Simulation summary

Hf$_5$Mn$_4$In (space group P4/mmm, no. 123) | r²SCAN | principal component of the electric field gradient at the indium site: -1.38 ×10²¹ V/m² | EFG asymmetry parameter η at the In site: 0.00 | absolute value of the nuclear quadrupole coupling constant of indium: 25.8 MHz | maximum indium nuclear quadrupole resonance (NQR) frequency: 4.29 MHz
LiPtIO6 (space group P-31c) | r²SCAN | principal component of the electric field gradient at the lithium site: -0.024 ×10²¹ V/m² | EFG asymmetry parameter η at the Li site: 0.00 | absolute value of the nuclear quadrupole coupling constant of lithium: 0.023 MHz | maximum lithium nuclear quadrupole resonance (NQR) frequency: 0.012 MHz | principal component of the electric field gradient at the iodine site: 8.31 ×10²¹ V/m² | EFG asymmetry parameter η at the I site: 0.00
TbMn6Sn6 (space group P6/mmm) | r²SCAN | principal component of the electric field gradient at the manganese site: -2.48 ×10²¹ V/m² | EFG asymmetry parameter η at the Mn site: 0.06 | absolute value of the nuclear quadrupole coupling constant of manganese: 19.8 MHz | maximum manganese nuclear quadrupole resonance (NQR) frequency: 5.94 MHz
YPdPt2Ga2 (space group P-3m1) | r²SCAN | principal component of the electric field gradient at the yttrium site: -3.87 ×10²¹ V/m² | EFG asymmetry parameter η at the Y site: 0.00 | principal component of the electric field gradient at the palladium site: 1.89 ×10²¹ V/m² | EFG asymmetry parameter η at the Pd site: 0.00 | absolute value of the nuclear quadrupole coupling constant of palladium: 30.1 MHz | maximum palladium nuclear quadrupole resonance (NQR) frequency: 9.03 MHz
CaAg2GeBr6 (space group C2/c) | r²SCAN+rVV10 | principal component of the electric field gradient at the silver site: 9.43 ×10²¹ V/m² | EFG asymmetry parameter η at the Ag site: 0.26 | principal component of the electric field gradient at the calcium site: 0.70 ×10²¹ V/m² | EFG asymmetry parameter η at the Ca site: 0.62 | absolute value of the nuclear quadrupole coupling constant of calcium: 0.691 MHz | maximum calcium nuclear quadrupole resonance (NQR) frequency: 0.142 MHz
Dy$_5$Au$_2$Bi (space group I4/mcm, no. 140) | r²SCAN | principal component of the electric field gradient at the bismuth site: -14.1 ×10²¹ V/m² | EFG asymmetry parameter η at the Bi site: 0.00 | absolute value of the nuclear quadrupole coupling constant of bismuth: 144 MHz | maximum bismuth nuclear quadrupole resonance (NQR) frequency: 24.0 MHz
Cs$_2$LiAcCl$_6$ (space group Fm$\bar{3}$m, no. 225) | r²SCAN+rVV10 | principal component of the electric field gradient at the cesium site: 0.00 ×10²¹ V/m² | principal component of the electric field gradient at the lithium site: 0.00 ×10²¹ V/m² | principal component of the electric field gradient at the actinium site: 0.00 ×10²¹ V/m² | principal component of the electric field gradient at the chlorine site: 1.73 ×10²¹ V/m² | EFG asymmetry parameter η at the Cl site: 0.00 | absolute value of the nuclear quadrupole coupling constant of chlorine: 3.41 MHz
NaAgZrCl6 (space group P-31c) | r²SCAN+rVV10 | principal component of the electric field gradient at the zirconium site: -0.65 ×10²¹ V/m² | EFG asymmetry parameter η at the Zr site: 0.00 | absolute value of the nuclear quadrupole coupling constant of zirconium: 2.77 MHz | maximum zirconium nuclear quadrupole resonance (NQR) frequency: 0.832 MHz | principal component of the electric field gradient at the chlorine site: -5.72 ×10²¹ V/m² | EFG asymmetry parameter η at the Cl site: 0.77
Sr$_3$ZnCoO$_6$ (space group C2/c, no. 15) | r²SCAN+U | principal component of the electric field gradient at the zinc site: -5.16 ×10²¹ V/m² | EFG asymmetry parameter η at the Zn site: 0.15 | absolute value of the nuclear quadrupole coupling constant of zinc: 15.2 MHz | maximum zinc nuclear quadrupole resonance (NQR) frequency: 4.54 MHz | principal component of the electric field gradient at the cobalt site: -14.4 ×10²¹ V/m² | EFG asymmetry parameter η at the Co site: 0.49
KH$_7$C$_3$O$_3$ (space group C2/m, no. 12) | r²SCAN+rVV10 | principal component of the electric field gradient at the potassium site: -1.37 ×10²¹ V/m² | EFG asymmetry parameter η at the K site: 0.42 | absolute value of the nuclear quadrupole coupling constant of potassium: 2.00 MHz | maximum potassium nuclear quadrupole resonance (NQR) frequency: 1.03 MHz
ZrTi$_2$Co (space group P4/mmm, no. 123) | r²SCAN | principal component of the electric field gradient at the zirconium site: -2.98 ×10²¹ V/m² | EFG asymmetry parameter η at the Zr site: 0.00 | absolute value of the nuclear quadrupole coupling constant of zirconium: 12.7 MHz | maximum zirconium nuclear quadrupole resonance (NQR) frequency: 3.81 MHz | principal component of the electric field gradient at the titanium site: 1.65 ×10²¹ V/m² | EFG asymmetry parameter η at the Ti site: 0.00
TaV$_6$Al (space group Amm2, no. 38) | r²SCAN | principal component of the electric field gradient at the tantalum site: 12.2 ×10²¹ V/m² | EFG asymmetry parameter η at the Ta site: 0.63 | absolute value of the nuclear quadrupole coupling constant of tantalum: 933 MHz | maximum tantalum nuclear quadrupole resonance (NQR) frequency: 192 MHz | principal component of the electric field gradient at the aluminum site: -0.96 ×10²¹ V/m² | EFG asymmetry parameter η at the Al site: 0.15
La3As2O (space group Pnma) | r²SCAN+rVV10 | principal component of the electric field gradient at the oxygen site: 0.62 ×10²¹ V/m² | EFG asymmetry parameter η at the O site: 0.48 | absolute value of the nuclear quadrupole coupling constant of oxygen: 0.382 MHz | maximum oxygen nuclear quadrupole resonance (NQR) frequency: 0.110 MHz
TlMoCl$_6$ (space group R$\bar{3}$m, no. 166) | r²SCAN+U+rVV10 | principal component of the electric field gradient at the chlorine site: 11.2 ×10²¹ V/m² | EFG asymmetry parameter η at the Cl site: 0.27 | absolute value of the nuclear quadrupole coupling constant of chlorine: 22.1 MHz | maximum chlorine nuclear quadrupole resonance (NQR) frequency: 11.2 MHz
Y$_2$Co$_2$Ni$_{15}$ (space group R$\bar{3}$m, no. 166) | r²SCAN | principal component of the electric field gradient at the yttrium site: 3.24 ×10²¹ V/m² | EFG asymmetry parameter η at the Y site: 0.00 | principal component of the electric field gradient at the cobalt site: 0.25 ×10²¹ V/m² | EFG asymmetry parameter η at the Co site: 0.00 | absolute value of the nuclear quadrupole coupling constant of cobalt: 2.50 MHz | maximum cobalt nuclear quadrupole resonance (NQR) frequency: 0.535 MHz
Nd$_3$CuSiS$_7$ (space group P6$_3$, no. 173) | r²SCAN | principal component of the electric field gradient at the copper site: 8.36 ×10²¹ V/m² | EFG asymmetry parameter η at the Cu site: 0.00 | absolute value of the nuclear quadrupole coupling constant of copper: 44.5 MHz | maximum copper nuclear quadrupole resonance (NQR) frequency: 22.2 MHz | principal component of the electric field gradient at the silicon site: -0.93 ×10²¹ V/m² | EFG asymmetry parameter η at the Si site: 0.00
CrRhTiO$_6$ (space group P4$_2$nm, no. 102) | r²SCAN+U | principal component of the electric field gradient at the titanium site: 2.08 ×10²¹ V/m² | EFG asymmetry parameter η at the Ti site: 0.35 | absolute value of the nuclear quadrupole coupling constant of titanium: 12.4 MHz | maximum titanium nuclear quadrupole resonance (NQR) frequency: 2.63 MHz
C14H15NO2S (space group P-1) | r²SCAN+rVV10 | principal component of the electric field gradient at the nitrogen site: -9.94 ×10²¹ V/m² | EFG asymmetry parameter η at the N site: 0.30 | absolute value of the nuclear quadrupole coupling constant of nitrogen: 4.91 MHz | maximum nitrogen nuclear quadrupole resonance (NQR) frequency: 4.06 MHz | principal component of the electric field gradient at the sulfur site: 3.25 ×10²¹ V/m² | EFG asymmetry parameter η at the S site: 0.38
Rh$_2$GeSi (space group P2$_1$/m, no. 11) | r²SCAN | principal component of the electric field gradient at the germanium site: -8.65 ×10²¹ V/m² | EFG asymmetry parameter η at the Ge site: 0.50 | absolute value of the nuclear quadrupole coupling constant of germanium: 41.0 MHz | maximum germanium nuclear quadrupole resonance (NQR) frequency: 6.69 MHz | principal component of the electric field gradient at the silicon site: -3.30 ×10²¹ V/m² | EFG asymmetry parameter η at the Si site: 0.39
KInSiSe$_2$S (space group C2/m, no. 12) | r²SCAN+rVV10 | principal component of the electric field gradient at the potassium site: 1.15 ×10²¹ V/m² | EFG asymmetry parameter η at the K site: 0.04 | absolute value of the nuclear quadrupole coupling constant of potassium: 1.67 MHz | maximum potassium nuclear quadrupole resonance (NQR) frequency: 0.835 MHz | principal component of the electric field gradient at the indium site: -7.25 ×10²¹ V/m² | EFG asymmetry parameter η at the In site: 0.11
Sc2MgMnC (space group P4/mmm) | r²SCAN | principal component of the electric field gradient at the carbon site: -0.34 ×10²¹ V/m² | EFG asymmetry parameter η at the C site: 0.00
(SBr3)(AsF6) (space group P21/c) | r²SCAN+rVV10 | principal component of the electric field gradient at the arsenic site: -1.18 ×10²¹ V/m² | EFG asymmetry parameter η at the As site: 0.47 | absolute value of the nuclear quadrupole coupling constant of arsenic: 8.86 MHz | maximum arsenic nuclear quadrupole resonance (NQR) frequency: 4.59 MHz | principal component of the electric field gradient at the sulfur site: -15.3 ×10²¹ V/m² | EFG asymmetry parameter η at the S site: 0.05
LaHgGe (space group C2/m, no. 12) | r²SCAN | principal component of the electric field gradient at the lanthanum site: 3.62 ×10²¹ V/m² | EFG asymmetry parameter η at the La site: 0.47 | absolute value of the nuclear quadrupole coupling constant of lanthanum: 18.0 MHz | maximum lanthanum nuclear quadrupole resonance (NQR) frequency: 3.78 MHz | principal component of the electric field gradient at the germanium site: -11.6 ×10²¹ V/m² | EFG asymmetry parameter η at the Ge site: 0.16
MoAlSi (space group Fdd2) | r²SCAN | principal component of the electric field gradient at the molybdenum site: -6.84 ×10²¹ V/m² | EFG asymmetry parameter η at the Mo site: 0.12 | absolute value of the nuclear quadrupole coupling constant of molybdenum: 3.64 MHz | maximum molybdenum nuclear quadrupole resonance (NQR) frequency: 1.09 MHz | principal component of the electric field gradient at the aluminum site: -2.26 ×10²¹ V/m² | EFG asymmetry parameter η at the Al site: 0.01